{"compound": "CuPtPSe2", "space_group": "Cmc21", "method": "DFT-HSE06", "computed energy band gap [eV]": 0.1}
{"compound": "Al4Ga2O9", "space_group": "C2/m", "method": "DFT-r2SCAN", "compression modulus [GPa]": 197}
{"compound": "Hf4GaN2", "space_group": "Cmcm", "system": "(023) surface", "method": "DFT-r2SCAN", "γ_surf [J/m²]": 2.0}
{"compound": "Al47RuSc16", "space_group": "I4/mmm", "method": "DFT-r2SCAN", "shear elastic modulus [GPa]": 79, "Young's modulus (Y) [GPa]": 186}
{"compound": "Pd5La", "space_group": "P6/mmm", "method": "DFT-r2SCAN", "net magnetization [μ_B/atom]": 0.0}
{"compound": "V3Ti3Ge5 (1 0 0)", "space_group": "C2/m", "method": "PET-MAD, on structures that it relaxed and DFT didn't", "remark": "on (100), next to Ti", "MLIP activation barrier Ea for dissociation of adsorbed H2O at MLIP-optimized geometries [eV]": 0.86, "H2O dissociation TS energy from a machine-learning potential on structures it optimized [eV]": -0.337}
{"compound": "Cu2Nb3 (1 1 0)", "space_group": "I4/mmm", "method": "DFT-PBEsol", "γ_surf [J/m²]": 2.2}
{"compound": "BiW7P16O56", "space_group": "P-1", "method": "r2SCAN+U", "remark": "the magnetic order is undecided", "net magnetization [μ_B/atom]": 0.1}
{"compound": "Bi2Pd2Ba (1 0 0)", "space_group": "P2_1/m", "method": "DFT-r2SCAN", "remark": "on (100), S next to Ba, H to Pd", "activation barrier Ea for H2S(ads) dissociation calculated with the r2SCAN functional [eV]": 0.05, "adsorption energy ΔE_ads of H2S dissociated into neighboring fragments, calculated with r2SCAN [eV]": -1.16}
{"compound": "PbIn4Sr3", "space_group": "Cmcm", "method": "DFT-PBEsol", "formation enthalpy [eV atom⁻¹]": -0.5}
{"compound": "SrAcRh", "space_group": "Pmmn", "system": "(001) surface", "method": "DFT-r2SCAN", "γ_surf [J/m²]": 0.2}
{"compound": "GaLa2Te", "space_group": "Cmcm", "method": "DFT-HSE06", "computed energy band gap [eV]": 0.0}
{"compound": "BaSb2O6", "space_group": "P-31m", "method": "DFT-HSE06", "computed lowest direct bandgap [eV]": 4.94, "computed Eg^SOC [eV]": 4.83}
{"compound": "In32AuHg7Se24 (0 1 0)", "space_group": "P1", "method": "r2SCAN+rVV10", "γ_surf [J/m²]": 0.5}
{"compound": "ZnBeO2", "space_group": "Pna21", "method": "DFT-HSE06", "computed lowest direct bandgap [eV]": 4.77}
{"compound": "Al8Cu", "space_group": "I4/mmm", "method": "DFT-r2SCAN", "shear elastic modulus [GPa]": 52, "Young's modulus (Y) [GPa]": 132}
{"compound": "Ba3Bi2P4O16 (1 0 0)", "space_group": "C2/c", "method": "DFT-r2SCAN", "valence band maximum below the vacuum level [eV]": 4.8}
{"compound": "Ga6Ni6Li (0 0 1)", "space_group": "Immm", "system": "nonmagnetic calculation", "method": "DFT-r2SCAN", "γ_surf [J/m²]": 1.6}
{"compound": "CrFe3Ca4O10", "space_group": "P2_1/c", "method": "r2SCAN+U", "atomic volume [Å3/atom]": 12}
{"compound": "GaSiS3", "space_group": "P-31m", "method": "G₀W₀@r2SCAN (with r2SCAN's spin-orbit coupling added)", "computed direct bandgap Eg,dir (G0W0 with SOC) [eV]": 3.01, "computed ΔEg (direct minus fundamental, SOC-corrected G0W0) [eV]": 0.52}
{"compound": "CuAlO5As (0 0 1)", "space_group": "P2_1/c", "method": "DFT-r2SCAN", "γ_surf [J/m²]": 0.8}
{"compound": "cubic ZrBaO3", "space_group": "Pm-3m", "method": "r2SCAN (on a learned potential's structures, which DFT didn't relax again where its forces were small, with any size correction from that potential's own relaxations)", "interstitial Cu migration barrier along the lowest-energy path [eV]": 1.25}
{"compound": "Bi2InAg3", "space_group": "Cmcm", "method": "r2SCAN+rVV10", "atomic volume [Å3/atom]": 24}
{"compound": "Cu11Y3 (0 1 2)", "space_group": "Immm", "method": "DFT-r2SCAN", "workfunction [eV]": 3.7}